1. triclinic Hf1 Se2 Te4 Zr2 in P1, I incorporated on the Te sublattice (site 1 of 4), 1/16 substitution: r2SCAN (remark: doubtful: it includes the strain energy of another functional's geometry) substitution energy -0.24 eV
2. trigonal S4 Se2 Sn3 in P3m1, Cl incorporated on the Se sublattice (site 1 of 2), 1/14 substitution: r2SCAN+D3(BJ) (remark: doubtful) substitution energy -0.77 eV
3. Pd3Ni in C2/m, Co substituting for Ni, 1 in 8: r2SCAN substitution energy -0.13 eV
4. monoclinic Mo2 Se3 Te1 in Pm, In incorporated on the Mo sublattice (next to 2 Mo, 5 Se and 1 Te), 1/8 substitution: r2SCAN+D3(BJ) substitution energy 1.74 eV
5. Ti2Pd3Ag in P4mm, Zn substituting for Ag, 1 in 4: LDA (remark: doubtful: it includes the strain energy of another functional's geometry) substitution energy -0.67 eV
6. trigonal Ga1 Mg2 in P31c, In incorporated on the Ga sublattice (site 1 of 2), 1/18 substitution: r2SCAN substitution energy 0.35 eV
7. MgLa2Zn4In3 in C222, Au substituting for In (4-fold site), 1 in 9: HSE06 (remark: doubtful: it includes the strain energy of another functional's geometry) substitution energy 0.06 eV
8. orthorhombic PtSi in Pnma, Zr substituting for Pt, 1 in 16: r2SCAN+SOC (remark: doubtful: it includes the strain energy of another functional's geometry) substitution energy 0.73 eV
9. B2 PdAl, Bi incorporated on the Pd sublattice, 1/16 substitution: MS-PBEl (remark: doubtful: it includes the strain energy of another functional's geometry) substitution energy 4.22 eV
10. rhombohedral Ni2 Si3 V1 in R3m, Ge incorporated on the Si sublattice (site 2 of 3), 1/12 substitution: GAM (remark: doubtful: it includes the strain energy of another functional's geometry) substitution energy 0.75 eV
11. wurtzite InP in P6₃mc, Al incorporated on the In sublattice, 1/24 substitution: r2SCAN substitution energy -0.66 eV
12. orthorhombic Cu1 Mn1 O4 V1 in Cmcm, Sn incorporated on the vanadium sublattice, 1/4 substitution: r2SCAN (remark: not the ground state) substitution energy 4.53 eV
13. RuIrCu2Al8 in P422, Ag substituting for Cu (next to 8 Al and 2 Ru), 1 in 8: r2SCAN+rVV10 substitution energy 1.14 eV
14. L12 Pt₃Al, Pb incorporated on the Al sublattice, 1/8 substitution: HSE06 substitution energy 2.53 eV
15. orthorhombic Pb4 S3 Se1 in Cmmm, Sn incorporated on the Pb sublattice (next to 5 S and 1 Se), 1/16 substitution: MACE-MPA-0 (machine-learned potential) substitution energy 0.32 eV
16. fergusonite GdTaO₄ in C2/c, Zr incorporated on the Gd sublattice, 1/4 substitution: SevenNet-l3i5 (machine-learned potential) substitution energy 2.10 eV
17. trigonal C3 Hf5 N3 Ti1 in P3m1, O incorporated on the C sublattice (site 1 of 3), 1/9 substitution: SevenNet-l3i5 (machine-learned potential) substitution energy -3.16 eV
18. tetragonal Ca1 Cu1 O2 in P4/mmm, Nb incorporated on the Cu sublattice, 1/8 substitution: MACE-MPA-0 (machine-learned potential) substitution energy -2.99 eV
19. NbIr3 in Pm-3m, Ru substituting for Nb, 1 in 8: PBEsol substitution energy 3.25 eV
20. orthorhombic Mg2 O1 S1 in Pmmn, As incorporated on the S sublattice, 1/8 substitution: LDA (remark: doubtful: it includes the strain energy of another functional's geometry) substitution energy 3.38 eV
21. tetragonal Cu4 La1 Rh2 in I4/mmm, Zr incorporated on the La sublattice, 1/4 substitution: HSE06 substitution energy 0.79 eV
22. C14 TaCo2 in P63/mmc, Sn substituting for Co (site 2 of 2), 1 in 24: PBEsol substitution energy 0.92 eV
23. monoclinic Ge1 Si10 Sn3 in Cm, Ga incorporated on the Si sublattice (site 9 of 10), 1/50 substitution: SevenNet-0 (machine-learned potential) substitution energy 0.08 eV
24. stannite Cu₂ZnGeS₄, Ga incorporated on the Ge sublattice, 1/5 substitution: PET-OMAD-S+D3(BJ) (machine-learned potential) substitution energy -0.78 eV
25. Mg2Sn2GeO8 in C2/m, Sb substituting for Sn, 1 in 4: AM05 (remark: doubtful: it includes the strain energy of another functional's geometry) substitution energy 1.78 eV
26. cubic Ce1 Mn1 Ni4 in F-43m, Sm incorporated on the Ce sublattice, 1/4 substitution: SevenNet-l3i5 (machine-learned potential) substitution energy 0.36 eV
27. tetragonal SiS2 in I-42d, Cr substituting for Si, 1 in 8: LDA substitution energy 2.06 eV
28. tetragonal Nb1 Si2 Ta2 in P4/mbm, Mn incorporated on the Nb sublattice, 1/6 substitution: SOGGA substitution energy 0.79 eV
29. monoclinic Mn1 S4 Sc2 in C2/m, Fe incorporated on the Mn sublattice, 1/4 substitution: PBEsol substitution energy 0.76 eV
30. RuIr2Cu2Al4 in C2, Au substituting for Ru, 1 in 4: OFR2 (remark: doubtful: it includes the strain energy of another functional's geometry) substitution energy 0.12 eV
31. orthorhombic C1 Li1 N1 S1 in Pnma, Se incorporated on the S sublattice, 1/16 substitution: HSE06 substitution energy 0.51 eV
32. cubic Li1 Pd1 Sc1 Sn1 in F-43m, Tl incorporated on the Sn sublattice, 1/8 substitution: vdW-DF (remark: doubtful: it includes the strain energy of another functional's geometry) substitution energy 1.16 eV